the reaction CHOH* → CH* + OH* on Sc/Si-terminated ScSi(010) (axes c < a < b) was studied in rev-vdW-DF2, where its C–O distance in the transition state, breaking bond equals 1.81 Å, its magnitude of the TS imaginary frequency with the slab atoms held fixed equals 403 cm-1, its q$_{Bader}$(ads) at the TS equals -1.43 e and its ΔE$_{ZPE}$‡ for the forward reaction equals -0.05 eV. Within rev-vdW-DF2, cyclo[C(CH$_3$)(O)CHCHCHCH](ads) → MeCp(ads) + O(ads) on Rh(100) is found to have a C–O distance in the transition state, breaking bond of 2.06 Å, a magnitude of the TS imaginary frequency with the slab atoms held fixed of 320 cm-1, a q$_{Bader}$(ads) at the TS of -0.74 e and a ΔE$_{ZPE}$‡ for the forward reaction of -0.10 eV. the reaction HCO* → CH* + O* on Ir(100) was studied in rev-vdW-DF2, where its C–O distance in the transition state, breaking bond equals 1.99 Å, its magnitude of the TS imaginary frequency with the slab atoms held fixed equals 425 cm-1, its q$_{Bader}$(ads) at the TS equals -0.82 e and its ΔE$_{ZPE}$‡ for the forward reaction equals -0.05 eV. the reaction CO* → C* + O* on Si-terminated NbSi2(10-12) precovered with 11.7 O per nm² (1.53 nm² cell) was studied in rev-vdW-DF2 (remark: the layer has a lower arrangement that the search missed; the surface itself rearranges; may include a further rebuilding of the surface), where its C–O distance in the transition state, breaking bond equals 1.80 Å, its magnitude of the TS imaginary frequency with the slab atoms held fixed equals 457 cm-1, its q$_{Bader}$(ads) at the TS equals -2.81 e and its ΔE$_{ZPE}$‡ for the forward reaction equals -0.05 eV. bond scission in HCOOH* to give HCO* and OH* on Mo(110) with a pre-existing (CH$_3$)$_3$CN adlayer of density 1.7 nm⁻² (1.75 nm² cell) was studied in rev-vdW-DF2, where its C–O distance in the transition state, breaking bond equals 1.75 Å, its magnitude of the TS imaginary frequency with the slab atoms held fixed equals 353 cm-1, its q$_{Bader}$(ads) at the TS equals -1.17 e and its ΔE$_{ZPE}$‡ for the forward reaction equals -0.07 eV. CH$_3$C(O)CC(CH$_3$)O* dissociation to CH$_3$CCC(CH$_3$)O* + O* on the Al/Rh termination of RhAl(110), O-precovered at 5.9 nm⁻² (1.01 nm² cell) was studied in rev-vdW-DF2 (remark: the surface itself rearranges), where its C–O distance in the transition state, breaking bond equals 1.79 Å, its magnitude of the TS imaginary frequency with the slab atoms held fixed equals 374 cm-1, its q$_{Bader}$(ads) at the TS equals -1.99 e and its ΔE$_{ZPE}$‡ for the forward reaction equals -0.07 eV.